First-principles data

Compound; Symmetry; Functional; Mean electron effective mass [electron masses]
LaAlTa2O8; Imm2, No. 44; r2SCAN; 1.27